We ran MS-B86bl on the strontium vanadium fluoride SrVF$_6$ (Fm$\bar{3}$m) (in the SrMoF$_6$ lattice) and found that its magnetic moment per atom is 0.12 Bohr magnetons per atom.
We ran DD-RSH-CAM on C$_4$H$_2$N$_4$S$_4$ (C2/c) and found that its calculated VBM–CBM gap is 6.13 eV.
When the nickel nitride Ni$_3$N$_2$ (R$\bar{3}$c) is calculated with PBEsol, the DOS within ~0.2 eV of E$_F$ is 1.116 states/eV per atom.
We ran PBEsol on ordered Sn$_{0.125}$Si$_{0.875}$C (R3m) (+2% (0001) biaxial strain) and found that its m$_h$* (harmonic average over directions) is 0.625 mₑ, its energy relative to the unstrained structure is 13.94 meV/atom and its half-trace of the in-plane stress tensor (compression negative) is 9.847 GPa.
We ran HSE06 on the Zr-Al compound ZrAl$_6$ (Fm$\bar{3}$m) and found that its incompressibility is 91 GPa.
When GeBi$_6$Te$_{10}$ (R$\bar{3}$m) (-3.6% (0001) biaxial strain) is calculated with PET-MAD-S 1.6+D3(BJ) (machine-learned potential), the energy relative to the unstrained structure is 17.18 meV/atom and the half-trace of the in-plane stress tensor (compression negative) is -2.347 GPa.
When Mg$_2$MnPN$_4$ (Fmm2) is calculated with r2SCAN, the G$_H$ is 86.53 GPa, the modulus of elasticity (Hill average) is 220.8 GPa, the ω$_{max}$(Γ) of the simulation cell is 896.4 cm^-1, the largest on-site spin moment is 3.458 μB, the Hill-averaged Poisson ratio is 0.276 and the polycrystalline P-wave velocity is 8.862 km s⁻¹.
When the barium manganese nitride Ba$_2$MnN$_3$ (P$\bar{1}$) is calculated with PET-OMat-S (machine-learned potential), the E$_{form}$ is -0.76 eV per atom.